DFT results

* C in place of one Ti atom 3.1 Å below the Si/Ti-terminated TiSi(210) surface, axes b < c < a, C relaxes off the site: rev-vdW-DF2 height of the carbon atom over the uppermost atoms of the pristine surface -1.90 Å, shift of C from its lattice site 1.73 Å, C–Si NN distance 1.92 Å, C–Ti NN distance 2.04 Å, C Bader charge -1.91 e, maximum displacement of the host atoms 0.29 Å